Task: estimate the DFT (r2SCAN) result for Ru-99 Mossbauer data on NiRu2Al3 (Cmmm).
Answer: isomer shift against Ru metal (Ru) -0.41 mm/s, quadrupole coupling (Ru) -0.13 mm/s, field gradient Vzz (Ru) -1.71 ×10²¹ V/m² and field gradient's asymmetry (Ru) 0.13

Task: estimate the DFT (r2SCAN) result for Zr11Os4 (Fm-3m).
Answer: bulk modulus 143 GPa

Q: What does DFT (r2SCAN) give for Ba4ScIr3O12 (R-3m)?
A: The electrons per atom (filled shells, Ba 5p) is 5.9, the band centre from the Fermi level (filled shells, Ba 5p) is -12.09 eV, the electrons per atom (filled shells, Sc 3d) is 1.3, the band centre from the Fermi level (filled shells, Sc 3d) is -3.88 eV, the electrons per atom (filled shells, Ir 5d) is 6.6 and the band centre from the Fermi level (filled shells, Ir 5d) is -4.23 eV.

Task: estimate the r2SCAN+rVV10 result for Fr4HgAs2 (R-3m).
Answer: electron density of states mass 0.23 m_e, effective density of conduction states at 300 K 2.8e+18 per cm³, distance to the next conduction band 1.33 eV, hole mass 1.1 m_e, hole density of states mass 2.1 m_e and effective density of valence states at 300 K 7.7e+19 per cm³

Task: estimate the DFT (r2SCAN) result for HfZr2N3 (Immm).
Answer: states at Fermi level with spin-orbit coupling 0.31 per eV per atom and cohesive energy with spin-orbit coupling 7.18 eV/atom

Task: estimate the DFT (r2SCAN) result for Pt6Zn5Al (Immm).
Answer: unscreened plasma energy of free electrons 7.10 eV, least unscreened plasma energy over polarisations 5.95 eV, lowest plasmon 16.46 eV, plasmonic quality −ε1/ε2 at 633 nm 0.42, sunlight absorbed by an opaque piece 35 % and daylight through a 10 nm film 33 %

Q: What does r2SCAN+rVV10 give for PtTe2Br (C2/m)?
A: The mean Bader basin volume (Pt) is 21.3 Å³, the mean Bader basin volume (Te) is 25.5 Å³ and the mean Bader basin volume (Br) is 32.1 Å³.

Task: estimate the r2SCAN+rVV10 result for RbAgBiBr6 (C2).
Answer: mean Bader basin volume (Rb) 29.6 Å³, mean Bader basin volume (Ag) 18.4 Å³, mean Bader basin volume (Bi) 22.3 Å³ and mean Bader basin volume (Br) 41.0 Å³

Task: estimate the DFT (r2SCAN) result for TiV3C (Pnma).
Answer: formation energy -0.34 eV/atom

Task: estimate the DFT (r2SCAN) result for Ni2CuAl (Cmmm).
Answer: mean Bader charge (Ni) -0.87 e, mean Bader charge (Cu) -0.12 e and mean Bader charge (Al) 1.86 e

Q: What does r2SCAN+rVV10 give for C12H12N2O5SZn (P-1)?
A: The volume is 9.6 Å³/atom.

Q: What does DFT (r2SCAN) give for Lu3Y5O12 (P1)?
A: The elastic constant (C11) is 258 GPa, the elastic constant (C12) is 103 GPa, the elastic constant (C13) is 102 GPa, the elastic constant (C22) is 250 GPa, the elastic constant (C23) is 110 GPa and the elastic constant (C33) is 252 GPa.